| Compound | Case | Theory | Remark | Mixing energy relative to isostructural Sc<sub>2</sub>SeTe<sub>2</sub> and Sc<sub>2</sub>SeS<sub>2</sub> sheets [meV per atom] |
|---|---|---|---|---|
| Sc6Se3TeS5 | sheet | DFT-PBE | doubtful: it includes the strain energy of another functional's geometry | 1.057 |